Simulation summary

Sn3PbS4 (space group Pm-3m, cubic) / PET-OMat-S (machine-learned potential) / v_L (polycrystal) 3.980 km s⁻¹ / transverse wave speed c_T in a polycrystalline solid 2.135 km s⁻¹ / θ_D from the mean sound velocity 241.0 K
GeSb2Te4 (space group R3m), sheet, 1 layer / r²SCAN+rVV10 (remark: doubtful) / ionisation energy 5.25 eV